Simulation summary

ωB97M-V//r²SCAN+rVV10 with a CCSD(T) cluster correction run on Si0.5Ge0.5(100) 2×1 with a single H bonded to each dimer atom, etch step (*Ge)2(*SiH)GeH + H2O(g) + H2O(g) → (*Ge)2(*SiH)Ge(OH) + H2(g) + H2O(g) (H2O replacing H, with a second H2O as the proton's relay), 1.22 nm² cell (remark: not checked against measurements; one random arrangement of the alloy) finished: co-adsorption energy of both molecules before reaction (negative if bound) = -0.64 eV, reaction energy (from the separated reactants to the separated products) = 0.10 eV, reaction energy (from the separated reactants to the adsorbed products, before desorption) = -0.49 eV, desorption energy of both gaseous products = 0.58 eV
HSE06-D3(BJ)//r²SCAN+rVV10 run on amorphous Si3N4 slab bearing 4.3 NH2 and 4.3 NH per square nanometer of surface, etch step (*N)3SiF + HF(g) + H2O(g) → (*N)2SiF2 + *NH + H2O(g) (HF breaking the Si-N back bond, with H2O as the proton's relay), at the Si that starts bonded to F at 1.61, N at 1.74, N at 1.74 and N at 1.75 Å, whose 1.74 Å bond breaks, 1.16 nm² cell (remark: not checked against measurements; one patch of a glass that a learned potential made; one site of one small amorphous model; the surface is metastable, as it has a lower form) finished: co-adsorption energy of both molecules before reaction (negative if bound) = -1.21 eV
rev-vdW-DF2//r²SCAN+rVV10 run on α-cristobalite SiO2(101) with 4.9 Si-H per nm², etch step (*O)3SiH + HF(g) + HF(g) → (*O)2SiHF + *OH + HF(g) (HF breaking the Si-O back bond, with a second HF as the proton's relay), 1.63 nm² cell (remark: not checked against measurements) finished: co-adsorption energy of both molecules before reaction (negative if bound) = -0.70 eV, reaction energy (from the separated reactants to the separated products) = 0.15 eV, reaction energy (from the separated reactants to the separated products, at the best site found) = -0.38 eV, reaction energy (from the separated reactants to the adsorbed products, before desorption) = -0.17 eV
ωB97M-V//r²SCAN+rVV10 with a CCSD(T) cluster correction run on Si(111), with one H on each top Si atom, etch step (*Si)3SiH + HF(g) + HF(g) → (*Si)3SiF + HF(g) + H2(g) (HF replacing H, with a second HF as the proton's relay), 1.15 nm² cell (remark: not checked against measurements) finished: co-adsorption energy of both molecules before reaction (negative if bound) = -0.42 eV, reaction energy (from the separated reactants to the separated products) = -0.91 eV, reaction energy (from the separated reactants to the adsorbed products, before desorption) = -1.22 eV, desorption energy of both gaseous products = 0.30 eV
r²SCAN+rVV10 run on germanium (100) surface in the 2×1 reconstruction with one hydrogen atom at each end of every dimer, etch step (*Ge)GeF3 + HF(g) + H2O(g) → *GeH + GeF4(g) + H2O(g) (HF breaking the last Ge-Ge back bond, with H2O as the proton's relay; once the site has reacted with 2 HF), 1.28 nm² cell (remark: not checked against measurements) finished: co-adsorption energy of both molecules before reaction (negative if bound) = -1.07 eV
RPBE//r²SCAN+rVV10 run on GaN(10-10), with one OH on each top Ga and one H on each top N, etch step *Ga + *OH + HF(g) + H2O(g) → *Ga-F + H2O(g) + H2O(g) (HF turning OH into H2O, with H2O as the proton's relay), 0.99 nm² cell (remark: not checked against measurements) finished: co-adsorption energy of both molecules before reaction (negative if bound) = -0.57 eV, reaction energy (from the separated reactants to the separated products) = -0.33 eV, reaction energy (from the separated reactants to the separated products, at the best site found) = -0.33 eV, reaction energy (from the separated reactants to the adsorbed products, before desorption) = -0.40 eV, desorption energy of both gaseous products = 0.07 eV
ωB97M-V//r²SCAN+rVV10 run on 4H-SiC(0001), with one OH on each top Si atom, etch step (*C)3Si(OH) + HF(g) + HF(g) → (*C)3SiF + HF(g) + H2O(g) (HF replacing OH, with a second HF as the proton's relay), 0.98 nm² cell (remark: not checked against measurements; on the hexagonally stacked one of this polytype's two terraces) finished: co-adsorption energy of both molecules before reaction (negative if bound) = -0.97 eV, reaction energy (from the separated reactants to the separated products) = -0.14 eV, reaction energy (from the separated reactants to the adsorbed products, before desorption) = -1.07 eV, desorption energy of both gaseous products = 0.93 eV